Simulation summary

AlP (111)A (F-43m) covered by K2O (111) (Fm-3m) | r2SCAN+rVV10 with HSE06 band edges | valence-band edge of the film above that of the substrate 1.23 eV | conduction-band edge of the film above that of the substrate 2.18 eV